{"compound": "Rh5Ni4", "space_group": "I4/mmm", "system": "(001) surface, 3.6 Å film", "method": "DFT-PBEsol", "computed VBM–CBM gap [eV]": 0.00}
{"compound": "Y2Ni3InGe4 (yttrium nickel indium germanide)", "space_group": "P-4m2", "method": "DFT-HSE06", "computed VBM–CBM gap [eV]": 0.00}
{"compound": "(100)-oriented MnCs2F2Cl4 surface", "space_group": "I4/mmm", "system": "6.9 Å slab", "method": "DFT-r2SCAN", "computed VBM–CBM gap [eV]": 1.59}
{"compound": "Rb2PdSe2 (rubidium palladium selenide)", "space_group": "Immm", "method": "DFT-HSE06", "computed VBM–CBM gap [eV]": 1.82}
{"compound": "Ni6CuAgSnPb11", "space_group": "Pm", "method": "DFT-PBEsol", "computed VBM–CBM gap [eV]": 0.00}
{"compound": "Sc-Rh compound Sc3Rh", "space_group": "Pnma", "system": "(010) surface, 12.6 Å slab", "method": "HSE12s", "computed VBM–CBM gap [eV]": 0.00, "lab value": "bulk Sc3Rh (phase not stated): band gap 0 eV (a metal, no gap)"}
{"compound": "Ta-Rh compound Ta5Rh", "space_group": "P4/mmm", "method": "DFT-HSE06", "computed VBM–CBM gap [eV]": 0.00}
{"compound": "Sb2AsS2", "space_group": "C2/m", "system": "sheet, 1 layer", "method": "HISS+SOC", "computed VBM–CBM gap [eV]": 1.71}